DFT results

- Mg₂RhCuSb₂ (110) surface (No. 122): r²SCAN (remark: on (110), next to Mg and Rh) r2SCAN final-state (FS) energy of H₂ split into neighbouring adsorbates -0.58 eV
- Co2Sb3As3 (R-3), (10-11) surface: r²SCAN (remark: on (10−11), next to Co and Sb) r2SCAN final-state (FS) energy of H₂ split into neighbouring adsorbates -0.14 eV